- C7H3NO4Pb (space group No. 14), (10-1) face, terminated by H (out of OH2), with O (out of CO), CH, C, O, half a plane of Pb2C4, O, C (out of CO), C, OH (out of OH2) and N beneath, from the bulk band edges: r²SCAN+rVV10 E_vac − E_CBM 3.1 eV
- Ag2InAlSe4 (space group I-4), (101) surface, ending in Se over Al, Se and In, from the bulk band edges: r²SCAN+rVV10 E_vac − E_CBM 4.9 eV
- KMo2O2Cl7 (space group No. 15), (010) face, terminated by Cl (out of KCl3), with O2Cl2, 2 Mo, 2 Cl, KCl2 (out of KCl3) and KCl3 beneath, from the bulk band edges: r²SCAN+U+rVV10 E_vac − E_CBM 5.0 eV
- B-Ta2O5, (20-1) face, O-terminated, with O (out of 3 O), Ta, O, 2 O (out of 3 O) and Ta beneath, from the bulk band edges: HSE06 E_vac − E_CBM 5.8 eV [experimental value: Ta2O5 (phase not stated): electron affinity = 3.3 eV]
- ordered MgTe0.75Se0.25 (space group No. 115), (001) face, terminated by half a plane of Mg, with Te, Mg, Te, Mg and Te beneath, from the bulk band edges: HSE06 E_vac − E_CBM 4.4 eV
- La2CoFeO6 (space group R-3), (10-11) surface, ending in half a plane of LaO over O and Fe, from the bulk band edges: r²SCAN+U E_vac − E_CBM 3.0 eV
- krauskopfite (BaSi2O4(OH)2·2H2O), (001) face, terminated by H (out of O3H), with O (out of SiOH), H, SiH (out of SiOH), H, 3 O (out of O3H) and BaO beneath, from the bulk band edges: r2SCAN E_vac − E_CBM 1.4 eV
- olivine-type CaYGaO4 (space group Pnma), (010) surface, ending in half a plane of Ca over O, from the bulk band edges: r2SCAN E_vac − E_CBM 1.6 eV
- vacancy-ordered double perovskite Rb2PtI6, (111) face, RbI3-terminated, with Pt beneath, from the bulk band edges: HSE06 E_vac − E_CBM 4.9 eV
- SrS3 (space group No. 41), (010) face, S-terminated, with SrS beneath, from the bulk band edges: HSE06 E_vac − E_CBM 3.3 eV
- Ag2InSbS4 (space group Pmn21), (010) surface, ending in Ag2S2 over Sb, from the bulk band edges: HSE06 E_vac − E_CBM 4.3 eV
- Zn2Ti3O8 (space group No. 12), (111) face, O-terminated, with O and Ti beneath, from the bulk band edges: r2SCAN E_vac − E_CBM 4.7 eV
- LiMn2O4 (space group No. 12), (110) face, Li-terminated, with 3 O beneath, from the bulk band edges: HSE06 E_vac − E_CBM 4.7 eV
- Si2TeSe3 (space group Cm), (20-1) surface, ending in Se over Se and 2 Si, from the bulk band edges: HSE06 E_vac − E_CBM 4.0 eV
- RhAsS (space group Pca21), (010) surface, ending in S over Rh, from the bulk band edges: r2SCAN E_vac − E_CBM 4.5 eV
- Ba5V3O12F (space group No. 176), (10-11) face, terminated by half a plane of O, with Ba, half a plane of O and O beneath, from the bulk band edges: r2SCAN E_vac − E_CBM 1.5 eV
- suredaite (PbSnS3), (101) face, Pb-terminated, with half a plane of S, S, PbS and Sn beneath, from the bulk band edges: r²SCAN+rVV10 E_vac − E_CBM 3.4 eV
- cubic Na3PSe4 (space group I-43m), (100) surface, ending in 2 Se over Na3P, from the bulk band edges: HSE06 E_vac − E_CBM 3.9 eV
- K2Y4Cu4Se9 (space group No. 12), (001) face, Se-terminated, with KCu beneath, from the bulk band edges: r2SCAN E_vac − E_CBM 3.2 eV
- YBO2Se (space group No. 36), (100) face, YBO2Se-terminated, with YBO2Se beneath, from the bulk band edges: HSE06 E_vac − E_CBM 2.1 eV
- Eu(ClO4)3 (space group P63/m), (11-20) surface, ending in O over 2 O, half a plane of Cl2O2, 2 O, Cl, 2 O and Cl, from the bulk band edges: r2SCAN E_vac − E_CBM 8.8 eV
- Cs3CoCl5 (space group No. 140), (110) face, Cs-terminated, with 2 Cl beneath, from the bulk band edges: r²SCAN+U+rVV10 E_vac − E_CBM 2.5 eV
- phenacite-type Ge3N4, (10-10) face, Ge-terminated, with N beneath, from the bulk band edges: HSE06 E_vac − E_CBM 2.8 eV
- LuTa3O9 (space group No. 11), (001) face, terminated by 2 O, with Lu beneath, from the bulk band edges: r2SCAN E_vac − E_CBM 3.5 eV